WSi2 in I4/mmm, C11b structure, in tension along [001], other stresses relaxed by DFT-r2SCAN (remark: past the first instability in r2SCAN) -> shortest W–Si bond length at peak stress among bonds present in the unstrained crystal 2.63 angstrom, largest separation of initially neighbouring tungsten and silicon atoms at the highest stress reached 3.17 angstrom, min. Si-Si distance at max. stress (neighbors defined at zero strain) 2.82 angstrom, largest separation of initially neighboring silicon atoms at the highest stress reached 2.83 angstrom
an isolated pair of neutral Mn and Zr atoms, lowest electronic state found, classical scattering by the repulsive part of the potential, by centre-of-mass energy by scalar-relativistic PBE0 (remark: not checked against measurements) -> σm at 100 eV 3.53 Å², σm at 300 eV 2.32 Å², σm at 1000 eV 1.33 Å², σm at 3000 eV 0.685 Å²
gas-phase dissociation AuMe2⁻ → AuMe + CH3⁻ by ωB97M-V//ωB97X-D3(BJ) (remark: not checked against measurements) -> ΔE_diss(0 K) 3.75 eV
Si(111), with one H on each top Si atom, etch step (*Si)SiI3 + H2O(g) → *SiH + SiI3(OH)(g) (H2O breaking the last Si-Si back bond), 1.15 nm² cell by rev-vdW-DF2//r2SCAN+rVV10 (remark: r2SCAN+rVV10 missed its lab check on barriers; a lower path may exist) -> E_act (adsorbed reactants → TS) 1.81 eV, TS energy relative to isolated reactants 1.60 eV, energy barrier for the back reaction from the adsorbed product complex 2.33 eV, overall barrier height (greatest energy of any state above any preceding one, desorption steps included) 1.81 eV